tetragonal Mg2PbGeBi4 (No. 82) by BLYP → calculated E_gap 0.00 eV
Sc3Co (P63/mmc) by GGA-PBEsol (remark: doubtful: the cell is unstable against strain in DFT) → C11 64.48 GPa, C12 77.47 GPa, C13 75.60 GPa, C33 110.9 GPa, C44 -50.47 GPa
tetragonal MoNb4 (No. 87) by r²SCAN → volumetric mass density 8.885 g/cc, mean nearest-neighbour distance 2.787 angstrom, lattice parameter a 7.339 angstrom, lattice parameter c 3.245 angstrom, ⟨d⟩ from the Nb site to its 14 NNs 3.023 angstrom
orthorhombic V2TaC2 (No. 71) by SevenNet-l3i5 (machine-learned potential) → E_f -0.58 eV atom⁻¹